B2GP-PLYP-D3(BJ)//ωB97X-D3(BJ) predicts that the gas-phase dissociative ionization e⁻ + GaMe(OMe)2 → GaMe(OMe) + OCH3⁺ (rearranged) + 2 e⁻ (remark: not checked against measurements) has a thermodynamic energy threshold E_thr at 0 K of 11.08 eV. transition-state theory on rev-vdW-DF2//r²SCAN+rVV10 predicts that the reaction Ta(NMe2)5 → C10H29N5Ta* + H* (by C-H scission; Ta(NMe2)5 = pentakis(dimethylamido)tantalum) at a full inhibitor layer of butanethiol (bound by BuSH → C4H9S* + ½ H2; 5.7 per nm²) on bare Ru(0001) (1.57 nm² cell, gas at 10 Pa) (remark: not checked against measurements; a surface atom is drawn up, over an unknown barrier; from a constrained structure, not a true saddle; with estimated vibrations) has an Arrhenius activation energy at 250 °C, relative to the adsorbed state of 6.39 eV, a log10 of the rate constant from the adsorbed state in s⁻¹ at 250 °C of -52.0 and a log10 of the reactive uptake coefficient at 250 °C of -67.3. HSE06 gives Mg on Ga's site next to a vacancy of O in beta-Ga2O3 (C2/m) (charge 0, spin 1/2, on the O site with 3 Ga at a mean 1.91 Å and the Ga site with 6 O at a mean 2.00 Å, about C1 symmetry, nucleus: Mg with 5 O at 1.96 to 2.11 Å, part of the defect, 3.45 Å from the atom with the most spin) (remark: this charge is never the stable one; the isotropic part lacks core polarization) a ²⁵Mg HFC principal component Aii (smallest in magnitude) of -2.41 MHz, an intermediate-magnitude principal value of the ²⁵Mg hyperfine tensor of -2.43 MHz and a ²⁵Mg HFC principal component Aii (largest in magnitude) of -3.95 MHz. PBE0-D3(BJ)//ωB97X-D3(BJ) gives the electron-induced dipolar dissociation of gaseous H2CS into S⁻ and CH2⁺ (remark: not checked against measurements) a thermodynamic energy threshold E_thr at 0 K of 13.88 eV. transition-state theory on rev-vdW-DF2//r²SCAN+rVV10 (no better than guessing on published processes) gives the initial uptake of tetraisopropoxohafnium after the inhibitor acetylacetone (enol) (100 Pa; a layer with a one-molecule gap in each cell wherever it stays) on bare Cu(111) versus amorphous SiO2 with 4.1 OH per nm² (precursor at 10 Pa) (remark: this method missed its lab check on sticking probabilities; first steps on ideal surfaces, not a film's selectivity; one patch of a glass that a learned potential made; the limits are for a further step that takes 1 s or no time; the slab has a lower form; this approach missed its lab check on selectivity; uptake on Cu(111) may be too low) a lower limit of log10 of the uptake-rate ratio Cu(111)/SiO2 at 150 °C of -2.8, a lower limit of log10 of the uptake-rate ratio Cu(111)/SiO2 at 250 °C of -3.8, a lower limit of log10 of the uptake-rate ratio Cu(111)/SiO2 at 350 °C of -4.3, an upper estimate of log10 of the uptake rate on Cu(111) relative to SiO2 at 150 °C of 0.0, an upper estimate of log10 of the uptake rate on Cu(111) relative to SiO2 at 250 °C of -0.7 and an upper estimate of log10 of the uptake rate on Cu(111) relative to SiO2 at 350 °C of -1.6. PBEsol ΔSCF on r²SCAN+rVV10 geometries predicts that a surface Ti atom (bonded to 8 Si, and to O of the adsorbate; level with the adsorbate-free surface's top heavy atom) beside intact adsorbed H2O2 on clean C54-TiSi2(001) slab (surface concentration Γ = 0.64 nm⁻²) (remark: its lab check passed, but had no case like this; the thin slab distorts; the surface is metastable, as it has a lower form; its calibration, in a metal, may not carry over; at best metastable, as a reacted form is lower) has an EB(Ti 2p3/2) (EF = 0, calibrated to one experimental line) of 453.93 eV. r²SCAN+rVV10 gives a free-standing (001) film of 6 cation layers cut from brookite (Pbca) TiO2 (indexed on a 9.2 × 5.4 × 5.1 Å cell, with 3 H2O taken up on each face per 50 Å² cell) (remark: not checked against measurements; sensitive to the arrangement of H; the k-mesh can miss a band edge) an E_vac − E_VBM averaged over both surfaces of 6.97 eV, a χ (mean of both faces) of 4.18 eV and a calculated band gap Eg (counting any surface states) of 2.79 eV. r2SCAN gives an O atom (bonded to 2 In and 1 Zn; 2.51 Å from the defect) at interstitial H (charge -1; as a hydroxyl; nearest metals Ga at 2.4 Å, Zn at 2.5 Å, Zn at 2.5 Å, In at 2.6 Å and In at 3.1 Å) in amorphous InGaZnO4 of low density (5.24 g/cm³) (remark: not checked against measurements; a learned potential made the glass; metals trap two of the electrons, and in HSE06 such forms are almost never as stable as charge +1; includes a lasting rearrangement of the glass; without the cell's charged background, about 0.2 eV higher per unit of positive charge; with the core hole its sign may differ) an O 1s XPS binding energy shift (initial-state approximation) referenced to the mean of all O sites in the defect-free film of -0.39 eV and an O 1s BE shift (initial state only, same atom, defective minus pristine) of -0.20 eV. PBEsol predicts that the Σ5 (310)[001] symmetric tilt grain boundary in diamond-cubic C (remark: from thin grains and few k-points, so it can be tenths of an eV off) has a highest occupied level relative to the bulk valence band maximum of -0.36 eV and a lowest unoccupied level relative to the bulk CBM of -0.40 eV. transition-state theory on optB88-vdW//r²SCAN+rVV10 predicts that tetrakis(dimethylamido)molybdenum adsorbed on β-Si3N4(0001) with 6.0 OH and 6.0 NH per nm² (1.50 nm² cell) (remark: not checked against measurements; the slab has a lower form) has an Ea(molecular desorption, 250 °C) in the Arrhenius rate law of 0.97 eV, a log10 of the rate coefficient for molecular desorption in s⁻¹ at 150 °C of 6.2, a log10 of the rate coefficient for molecular desorption in s⁻¹ at 250 °C of 8.5, a log10 of the rate coefficient for molecular desorption in s⁻¹ at 350 °C of 10.0 and a log10 of the rate coefficient for molecular desorption in s⁻¹ at 450 °C of 11.0. PBE0-D3(BJ) gives the gas-phase reaction NbCl5(thf) → NbCl5 + THF (thf: tetrahydrofuran) (remark: not checked against measurements) a ΔH_diss(298 K) of the bond of 86.5 kJ mol⁻¹ and a ΔS(298 K, 1 bar) for the reaction of 174 J/(mol K). transition-state theory with Eckart tunneling on r²SCAN-D4//ωB97X-D3(BJ) gives the gas-phase reaction Ru(chd)(CO)2 + Si(OOH)(OSiH3)3 → RuH(OOSi(OSiH3)3)(chd)(CO)2 (second reactant: a molecular model of a hydroperoxide; surface modeled: silica; chd: 1,3-cyclohexadiene) (remark: not checked against measurements) a log₁₀ of the second-order rate constant (cm³ molecule⁻¹ s⁻¹) in the infinite-pressure limit at 100 °C of -22.1, a log₁₀ of the second-order rate constant (cm³ molecule⁻¹ s⁻¹) in the infinite-pressure limit at 200 °C of -21.2, a log₁₀ of the second-order rate constant (cm³ molecule⁻¹ s⁻¹) in the infinite-pressure limit at 300 °C of -20.6 and a log₁₀ of the second-order rate constant (cm³ molecule⁻¹ s⁻¹) in the infinite-pressure limit at 400 °C of -20.1. RPBE//rev-vdW-DF2 predicts that cyclo[CH2CH2CH2CH2CH2CH](ads) on Mo(321) (remark: the same calculation in rev-vdW-DF2 missed its lab check) has a formation energy referenced to gas-phase CH4 and H2 of 4.94 eV. rev-vdW-DF2 gives an ordered monolayer of the phosphonic acid C6H7O3P (R-PO(OH)2 → RPO3* + H2, R = phenyl) on (100) face of bare copper (packing density 4.51 molecules/nm², 2 per supercell) (remark: this kind of calculation missed its lab check) a molecular layer thickness, taken as the vertical distance from the uncoated surface's top atom to the layer's top atom, H not counted of 6.8 angstrom. r2SCAN gives bcc W(100) with one surface W vacancy per cell (161 Å² surface cell) (remark: not checked against measurements; the bare face reconstructs in this cell) a fraction of reflected electrons with conserved in-plane wavevector of 0.63 and a share of reflected electrons that change band of 0.35. r²SCAN on r²SCAN+rVV10 geometries gives a C atom (in a molecule with no bond to the surface; bonded to H, 2 C and Ru; one of 5 alike) of intact adsorbed (2,4-dimethylpentadienyl)(ethylcyclopentadienyl)ruthenium on OH-terminated amorphous SiO2 (4.1 OH nm⁻²) (surface concentration Γ = 0.69 nm⁻²) (remark: one small patch, and a learned potential made the glass; the surface is metastable, as it has a lower form) a Q_Bader of C (ground state) of -0.05 e, a Q_Bader of C (final state, incl. core-hole charge) of -1.25 e, a gain in QTAIM electron population of the adsorbate due to the core hole (exaggerates the charge transfer) of 0.06 and a spread of initial-state C 1s binding-energy shifts over like sites (maximum minus minimum) of 0.19 eV.